- orthorhombic V2W2CN3 (Fmm2, orthorhombic), O_N defect (next to 4 V and 2 W), substituted fraction x = 1/9: PBEsol+DMFT largest lasting moment of a d shell in the paramagnet 0.170 μB, largest instantaneous moment of a d shell 1.704 μB
- monoclinic Ti2Sn2SSe7 (Cm, monoclinic), sheet, 1L: r2SCAN+D3(BJ) formation energy -0.75 eV/atom